First-principles data

| Crystal | Symmetry | Functional | Remark | Formation energy per atom [eV/atom] |
|---|---|---|---|---|
| ScIrCu | Cmcm | HSE06 | - | -0.60 |
| InCuHf | Immm | r2SCAN+SOC | doubtful: it includes the strain energy of another functional's geometry | -0.15 |
| In2ZrF6 | C2/m | PBEsol | - | -2.80 |
| AuLa2 | Immm | rev-vdW-DF2 | doubtful: it includes the strain energy of another functional's geometry | -0.38 |
| Si2GeGa | Cm | rMS-RPBEl | - | 0.27 |
| Pd2B | Pnnm | r2SCAN-L | - | -0.23 |
| SnZrHfC | P63mc | PBEsol | - | -0.87 |
| AuBiO4 | I-4 | WC | doubtful: it includes the strain energy of another functional's geometry | -0.28 |